O vacancy with added H near the amorphous Al₂O₃/amorphous InGaZnO₄ interface, a-InGaZnO₄ side of interface 1, d = 2.4 Å
functional: HSE06
remark: one site in one model; shallow levels aren't counted; the passivant doesn't stay bonded at the defect; a nearby site is lower; a lower state of another sort isn't counted; includes a wider rearrangement of the stack
stable charge across the gap of amorphous InGaZnO4: 3 e

Ge replacing Ga near the amorphous SiO₂/amorphous InGaZnO₄ interface (structural model 2), a-InGaZnO₄ side of interface 1, d = 4.1 Å
functional: r²SCAN
remark: one site in one model; shallow levels aren't counted
stable charge across the gap of amorphous InGaZnO4: 1 e